DFT results

LiInO2 (I41/amd) by NEVPT2 -> ⁴A2→⁴T2 transition energy of Cr³⁺ 1.89 eV, Cr(III) ⁴T1(F) vertical excitation energy 2.94 eV